Boltzmann equation in PET-MAD, on a structure that the potential relaxed and DFT didn't gives CsNi3ScHf3Te8 (P3m1) (temperature: 300) a mean lattice thermal conductivity at 300 K by the Boltzmann equation in a learned potential of 0.82 W/(m K), a lattice thermal conductivity in its best direction at 300 K by the Boltzmann equation in a learned potential of 1.18 W/(m K), a lattice thermal conductivity in its worst direction at 300 K by the Boltzmann equation in a learned potential of 0.10 W/(m K), a ratio of the best direction's lattice thermal conductivity to the worst's at 300 K by the Boltzmann equation in a learned potential of 11.61, a mean lattice thermal conductivity with one isotope of each element at 300 K by the Boltzmann equation in a learned potential of 0.82 W/(m K) and a mean width of the phonons, as a share of their frequency, at 300 K by the Boltzmann equation in a learned potential of 2.63 %.

Boltzmann equation in PET-MAD, on a structure that the potential relaxed and DFT didn't predicts that HgAs2 (P2_1/c) (temperature: 300) has a mean lattice thermal conductivity at 300 K by the Boltzmann equation in a learned potential of 0.51 W/(m K), a mean lattice thermal conductivity with one isotope of each element at 300 K by the Boltzmann equation in a learned potential of 0.51 W/(m K), a mean width of the phonons, as a share of their frequency, at 300 K by the Boltzmann equation in a learned potential of 4.54 %, a share of the lattice thermal conductivity that is tunnelling between modes at 300 K by the Boltzmann equation in a learned potential of 16.70 %, a share of the heat-carrying phonons' scattering that is by four-phonon collisions at 300 K by the Boltzmann equation in a learned potential of 22.4 % and a free path beyond which half of the heat is carried at 300 K by the Boltzmann equation in a learned potential of 22.6 nm.